Calculated properties

Calculations on AsBGaSb (Pmm2, No. 25) with PBEsol yield a compression modulus of 81 GPa.